Simulation summary

formula	symmetry	case	functional	remark	result
LaZnSi	P63/mmc, No. 194	In_Zn center, 1 in 12	PBEsol	-	D(E) averaged from about 0.4 eV below to about 0.4 eV above E_F 0.604 states/eV per atom
CoNiCuAl2	P3m1, No. 156	-	SCAN+rVV10	-	D(E) averaged from about 0.4 eV below to about 0.4 eV above E_F 0.566 states/eV per atom
In5Te6	C2/m, No. 12	-	HSE06	-	D(E) averaged from about 0.4 eV below to about 0.4 eV above E_F 0.233 states/eV per atom
Ca2Zn2Bi3	P-1	In substituting for Bi (next to 1 Bi, 6 Ca and 1 Zn), 1 in 12	r2SCAN	-	D(E) averaged from about 0.4 eV below to about 0.4 eV above E_F 0.170 states/eV per atom
ZrRuPdGa	I-4m2, No. 119	neutral Ru_Pd center, 32-atom cell	rev-vdW-DF2	-	D(E) averaged from about 0.4 eV below to about 0.4 eV above E_F 0.379 states/eV per atom
HfZr5Fe8In2	C2/m	-	HSE06	-	D(E) averaged from about 0.4 eV below to about 0.4 eV above E_F 0.396 states/eV per atom; enthalpy of mixing ΔH_mix from the R-3m end members Hf3Fe4In and Zr3Fe4In -5.458 meV/atom
B2 PdCu	-	Pb_Pd center, 1 in 16	r²SCAN+SOC	doubtful	D(E) averaged from about 0.4 eV below to about 0.4 eV above E_F 0.509 states/eV per atom
SrPt4Ge12	Im-3	-	HSE06	-	D(E) averaged from about 0.4 eV below to about 0.4 eV above E_F 0.413 states/eV per atom
Ba3Au4	R-3, No. 148	-	PBEsol	-	D(E) averaged from about 0.4 eV below to about 0.4 eV above E_F 0.537 states/eV per atom
MAX-phase Ti2GaN	-	Nb_Ga center, 1 in 8	PBEsol	-	D(E) averaged from about 0.4 eV below to about 0.4 eV above E_F 0.502 states/eV per atom
Cu2Al3	P-3m1, No. 164	Ir_Cu center, 1 in 12	optB88-vdW	-	D(E) averaged from about 0.4 eV below to about 0.4 eV above E_F 0.269 states/eV per atom
NaCd4As3	R-3m	Al substituting for Cd (3-fold site), 1 in 16	HSE06	-	D(E) averaged from about 0.4 eV below to about 0.4 eV above E_F 0.125 states/eV per atom
Ba3MgO	Pm-3m, No. 221	-	v2-sregTM	-	D(E) averaged from about 0.4 eV below to about 0.4 eV above E_F 0.959 states/eV per atom
ZrPt4Pd	Cmcm, No. 63	-	LDA	-	D(E) averaged from about 0.4 eV below to about 0.4 eV above E_F 0.642 states/eV per atom
WGeSi	P4mm, No. 99	Al_Si center (next to 1 Ge, 4 Si and 5 W), 1 in 16	PBEsol	-	D(E) averaged from about 0.4 eV below to about 0.4 eV above E_F 0.213 states/eV per atom
YScPd2	Fm-3m, No. 225	neutral V_Sc center, 32-atom cell	HSE06	-	D(E) averaged from about 0.4 eV below to about 0.4 eV above E_F 0.504 states/eV per atom
TiWRh3Co3	P-4m2, No. 115	neutral W_Rh center (next to 4 Co, 4 Rh and 4 Ti), 32-atom cell	HISS	-	D(E) averaged from about 0.4 eV below to about 0.4 eV above E_F 0.314 states/eV per atom
SnGe11	C222, No. 21	neutral V_Ge center (site 2 of 5), 24-atom cell	GFN1-xTB (tight binding)	-	D(E) averaged from about 0.4 eV below to about 0.4 eV above E_F 0.333 states/eV per atom
A15 Mo3Ge	-	Ta_Mo center, 1 in 24	LDA	-	D(E) averaged from about 0.4 eV below to about 0.4 eV above E_F 0.502 states/eV per atom
Mg5Zn	P4/mmm, No. 123	neutral V_Mg center (site 2 of 3), 54-atom cell	HSE12s	-	D(E) averaged from about 0.4 eV below to about 0.4 eV above E_F 0.372 states/eV per atom
Ti3RuPd4	P4/mmm, No. 123	Au_Pd center (next to 8 Pd, 1 Ru and 5 Ti), 1 in 16	r2SCAN	-	D(E) averaged from about 0.4 eV below to about 0.4 eV above E_F 0.500 states/eV per atom
Pt9Pd2Au	P4/mmm	Zn substituting for Pt (site 3 of 4), 1 in 36	PBEsol	-	D(E) averaged from about 0.4 eV below to about 0.4 eV above E_F 1.360 states/eV per atom
Zr2TiNb3N6	P3m1, No. 156	neutral V_N center (site 5 of 6), 48-atom cell	r²SCAN+rVV10	-	D(E) averaged from about 0.4 eV below to about 0.4 eV above E_F 0.351 states/eV per atom
La2Pt4AlSi3	C222, No. 21	neutral Si_i center, 30-atom cell	r²SCAN+SOC	-	D(E) averaged from about 0.4 eV below to about 0.4 eV above E_F 0.416 states/eV per atom